Computed values

crystal, symmetry, case, functional, calculated energy band gap [eV]
BaGa2ZrO6, P4/mmm, -, HSE03, 2.58
Ga₆ZnSiN₈, P-42m, shear strain of +1.2% between the [110] and [001] directions, HSE06@PBE, 3.12
SnGePCl, -, "two-dimensional crystal, ε_biax = +1.5% in plane", HSE03, 1.52
RuCo3Si4, R3, "+4.5% biaxial strain in the (10-10) plane, other dimensions held", DFT-PBE, 0.00